First-principles data

rev-vdW-DF2 gives the dissociation of BH<sub>2</sub>OC(CF<sub>3</sub>)(CHC(CF<sub>3</sub>)(O))* into hfac* and BH<sub>2</sub>* on the Ir(211) surface (hfac: hexafluoroacetylacetonate) (remark: a lower path, on which other bonds change too, may exist; the barrier may be far too high, as the path may not begin at the reactant's lowest pose; further bonds break past the saddle) a B–O distance in the transition state, breaking bond of 1.74 Å, a TS imaginary mode frequency with a frozen slab (absolute value) of 288 cm^-1, a net Bader charge of the adsorbate at the transition state of -0.50 e and a ΔZPE‡ (forward) of -0.08 eV.
rev-vdW-DF2 gives the reaction BOH* → OH* + B* on Ru(0001) a B–O distance in the transition state, breaking bond of 2.03 Å, a TS imaginary mode frequency with a frozen slab (absolute value) of 309 cm^-1, a net Bader charge of the adsorbate at the transition state of -0.31 e and a ΔZPE‡ (forward) of -0.03 eV.
rev-vdW-DF2 gives BH<sub>2</sub>OC(CH<sub>3</sub>)(CHC(CH<sub>3</sub>)(O))* → acac* + BH<sub>2</sub>* on Mo(321) (acac: acetylacetonate) a B–O distance in the transition state, breaking bond of 2.00 Å, a TS imaginary mode frequency with a frozen slab (absolute value) of 247 cm^-1, a net Bader charge of the adsorbate at the transition state of -1.81 e and a ΔZPE‡ (forward) of -0.03 eV.